First-principles data

Crystal  Space group  Case  Theory  Remark  Result
Pt1 S1 Sb1  P213  -  r2SCAN+rVV10  -  density 9.64 g/cm³; energy above competing phases 21 meV/atom; cohesive energy 4.46 eV/atom; states at Fermi level 0.41 per eV per atom
As1 Bi1 Ca2 Cd1  Cmc21  -  HSE06  -  volume 28.9 Å³/atom
Cu2 Ge1 O4 Zn1  Pmn21  -  r2SCAN+rVV10  -  density 5.96 g/cm³; energy above competing phases 154 meV/atom; cohesive energy 4.37 eV/atom
Bi2 O6 Pd1 Zn1  P21/c  -  PBEsol, of the electrons alone, at long wavelengths  -  refractive index 3.248; birefringence 0.270
Co1 Li1 Te2  P-3m1  -  PBE  -  volume 20.5 Å³/atom
Ce2 N2 S1  P-3m1  -  r2SCAN, from the elastic constants  -  longitudinal sound speed of a polycrystal 5.68 km/s; shear sound speed of a polycrystal 3.13 km/s; Debye temperature from the elastic constants 398 K
Li2RuSi  P4/nmm  -  PBEsol  -  density 4.62 g/cm³; states at Fermi level 0.27 per eV per atom
Al1 Cl4 Hg1  P-1  -  HSE06  -  calculated band gap 3.86 eV
Ge1 H1 K1 Sn1  P3m1  -  HSE06  -  calculated band gap 1.01 eV
Ag2 Br4 I3  R-3m  -  r²SCAN  -  width of the clear window above the lowest plasmon 0.60 eV; width of the hyperbolic range of photon energy 0.37 eV; chroma C* 5; lightness L* 57; redness a* 5; yellowness b* 1
Ce1 N2 Te1 Th1  P4/nmm  -  HSE06  -  calculated band gap 1.44 eV
N3 Ta2  P-4m2  -  r²SCAN  -  highest vibration at Γ, without the longitudinal shift 788 cm⁻¹; lowest optical vibration 132 cm⁻¹; root-mean-square frequency of the vibrations 455 cm⁻¹
As4 Ge1 Si1 Zn2  I-4  -  r2SCAN+rVV10  -  mean electron effective mass 0.20 m_e
GaGeSiAs  R3m  -  r²SCAN  -  electronic permittivity 12.54; lowest optical vibration at Γ 72 cm⁻¹; highest vibration at Γ, with the longitudinal shift 405 cm⁻¹; polar coupling factor 1/ε∞ − 1/ε0 0.0052
D024 TiPt3  P63/mmc  -  r²SCAN  -  root-mean-square Fermi velocity 2.74 10⁵ m/s
Hf1 Sb1  P213  -  PBEsol  -  product of λ and the phonons' mean square energy 61 meV²; logarithmic mean energy of the phonons that couple 13.2 meV
Ba1 Ge1 P2 S6  Pc  -  r2SCAN+rVV10  -  formation energy -0.84 eV/atom
Cl1 Ga1 Te1  Pnnm  gap: HSE06, wavelength: 589, thickness: 500  an independent-particle absorption spectrum (r2SCAN+rVV10, shifted to HSE06's gap)  on HSE06's gap  absorption coefficient at 589 nm 0.00 per μm; limiting solar efficiency of a film 500 nm thick 2.8 %; refractive index at 589 nm 2.60; birefringence at 589 nm 0.381; Abbe number 10.2
KAsP2O8  P-3  -  r²SCAN  -  net magnetic moment 0.00 μB/atom
Al5 B4 Mo4 Ni3  Pmmm  -  r²SCAN  -  energy above competing phases 49 meV/atom; states at Fermi level 0.40 per eV per atom
Ba1 Cd1 Sb2  Imm2  -  HSE06+D3  -  volume 30.0 Å³/atom
As1 Si1 Th2  P4/mmm  -  r²SCAN  -  phonon-limited resistivity at 300 K 21.2 μΩ cm
Li2 O5 Se2  C2  -  r²SCAN  -  volume 15.0 Å³/atom
half-Heusler ScPtSb  F-43m  -  r²SCAN  -  density 9.38 g/cm³; energy above competing phases -265 meV/atom; cohesive energy 5.37 eV/atom